r2SCAN with HSE06 band edges run on Al7BN8 in Cm, #8, Ir_Al, atomically ordered alloy, substitution at the 4b Wyckoff site, 4 neighbouring N atoms, average site–N distance 1.90 Å (remark: spin-orbit coupling matters here, and is left out; less sure for a partly filled d or f shell; an unsure finite-size correction; the host's gap may be too narrow) finished: charge-state transition level (3+/2+) referenced to the VBM = 0.49 eV, charge-state transition level (3+/2+) under the CBM = 4.59 eV, charge-state transition level (3-/4-) referenced to the VBM = 4.50 eV, charge-state transition level (3-/4-) under the CBM = 0.58 eV
HSE06 on r2SCAN geometries run on amorphous Ga2O3, Ga atom (neighbours O at 1.80, 1.85, 1.88 and 1.93 Å; nearest metal Ga at 2.98 Å; 7.28 Å from the defect) at an O vacancy (charge +1; the missing O was bonded to 3 Ga; nearest metals Ga at 1.9 Å, Ga at 2.2 Å, Ga at 3.1 Å, Ga at 3.1 Å and Ga at 3.2 Å) (remark: not checked against measurements; a learned potential made the glass; this method's Ga and In couplings were 30 to 70% too small in two measured radicals; the isotropic part lacks core polarization; this form is never the stable one in HSE06) finished: ⁶⁹Ga isotropic HFC constant = 223 MHz, ⁶⁹Ga hyperfine tensor principal component with the smallest absolute value = 213 MHz, intermediate-magnitude principal value of the ⁶⁹Ga hyperfine tensor = 214 MHz, gallium-69 principal hyperfine parameter A of largest magnitude = 241 MHz
r²SCAN run on diffusion of the pair of substitutional B and a vacancy on Si sites in bulk C11b WSi2 (remark: not checked against measurements) finished: migration energy barrier = 0.70 eV
r2SCAN-D4//ωB97X-D3(BJ) run on gas-phase dissociative electron attachment e⁻ + MgH(NEt2) → MgH⁻ + NEt2 (remark: not checked against measurements) finished: thermochemical onset at 0 K = 2.07 eV
PBEsol on HSE06 geometries run on m-HfO2, Nb_Hf, charge 0, spin 1/2, about C1 symmetry, nucleus: Hf with 7 O at 2.03 to 2.26 Å, 3.28 Å from the atom with the most spin (remark: hardly checked against measurements for such a metal; the isotropic part lacks core polarization) finished: ¹⁷⁷Hf isotropic hyperfine parameter a_iso = 7.48 MHz, dipolar ¹⁷⁷Hf hyperfine coupling constant T (A∥ = a_iso + 2T) = 0.32 MHz
r²SCAN run on polar orthorhombic Hf0.5Zr0.5O2 (space group 29) with cation-site La at 12.5% and compensating O vacancies on 3.12% of the O sublattice, epitaxially strained to the (001) plane of the polar phase at +2% biaxial strain, in its own lowest-energy orientation, single Hf14Zr14La4O62 SQS (remark: not checked against measurements; the best-oriented polar phase is strongly distorted) finished: minimum pseudocubic lattice parameter = 5.075 Å, second-longest pseudocubic lattice parameter = 5.228 Å, largest of the three pseudocubic cell lengths = 5.414 Å
HSE run on ZrHfO4 in Pc, #7, H_i–Y_Zr center, polar orthorhombic phase, Hf and Zr in alternate (001) planes, charge -1, spin 1/2, about C1 symmetry, nucleus: Hf with 7 O at 2.04 to 2.28 Å and 1 H at 2.40 Å, 3.38 Å from the atom with the most spin (remark: hardly checked against measurements for such a metal; this charge is never the stable one; the isotropic part lacks core polarization) finished: ¹⁷⁷Hf isotropic hyperfine parameter a_iso = -9.23 MHz, dipolar ¹⁷⁷Hf hyperfine coupling constant T (A∥ = a_iso + 2T) = 0.87 MHz
optB88-vdW//rev-vdW-DF2 run on reaction Rh(EtCp)(chd)* → Rh(EtCp)* + chd* on Rh(111) precovered with 7.6 O per nm², 1.57 nm² cell, chd: 1,3-cyclohexadiene (remark: the same calculation in rev-vdW-DF2 missed its lab check on clean surfaces' barriers; the layer has a lower arrangement that the search missed; counts from the reactant's rearranged layer; the top may be too high, as its layer is in a higher form than the reactant's; the search may have missed a lower arrangement of the layer; DFT didn't follow the whole path; it binds differently on the clean surface) finished: E_TS(covered) − E_TS(clean), both relative to the gas phase = -1.25 eV